Computed values

## Q³ α-cristobalite SiO2(101) surface (4.9 SiOH nm⁻²), band of the antisymmetric N-C stretch of CH3 bonded to N (mixed with the rock of CH3 bonded to N; the lower in wavenumber of 2 such; one mode per cell) at the reacting site after the step O-H* + HfCp(NMe2)3 → O-Hf(NMe2)3* + CpH, cell area 1.6 nm²
r2SCAN+rVV10 results
remark: not checked against measurements; the product may have lower forms
infrared band strength per cell for out-of-plane polarisation: 12 km/mol

## monoclinic HfO2 (P2_1/c), hydrogen–tungsten complex (H_i–W_Hf), charge -1, spin 1, about C1 symmetry, nucleus: O with 1 W at 2.01 Å and 2 Hf at 2.01 to 2.08 Å, 2.01 Å from the atom with the most spin
r2SCAN on HSE06 geometries results
¹⁷O quadrupole coupling constant: -1.85 MHz
Voronoi spin population of the atom: 0.094 electrons